compound	symmetry	method	calculated E_gap [eV]	measured
tetragonal Sr5Bi2O2 (strontium bismuth oxide)	No. 123	HSE06	1.19	-
MgHg2S3	Imm2	r2SCAN+rVV10	0.93	-
tetragonal RbNaS (rubidium sodium sulfide)	No. 129	HSE06	3.38	-
In5As3S3	Cm	r2SCAN	1.09	-
hexagonal SiP2O7	No. 176	HSE06	8.19	-
CaYIO6	P-31c	DD-r2SCANH with spin-orbit coupling	6.31	-
rhombohedral Sb2TeSe2	No. 160	HSE06	0.64	-
rhombohedral Li24AuNb7O32 (lithium gold niobium oxide)	No. 160	HSE06	3.79	-
triclinic Mn16GeSi15O48	No. 1	PBE0	4.86	-
TiO(SO4)	C2/c	an optimally tuned hybrid	4.86	-
In4Se3	Pnnm	HSEsol	0.64	band gap = 0.65 eV
tetragonal Rb2N3Br	No. 127	an optimally tuned hybrid with spin-orbit coupling	7.06	-
rhombohedral NaBa3VO6 (sodium barium vanadium oxide)	No. 167	HSE06	3.35	-
cubic intermetallic La3Ag3Bi4	No. 220	HSE06	0.76	-
LiAlO2	I41/amd	r2SCAN	7.15	-
cubic Cd15InSe16 (cadmium indium selenide)	No. 229	B3LYP	0.00	-